DFT results

crystal  theory  remark  activation barrier relative to the adsorbed reactant [eV]
Ru(CH2CHCHCH)_ads → Ru_ads + CH2CHCHCH_ads on ruthenium (0001)  rev-vdW-DF2  this method missed its lab check  0.53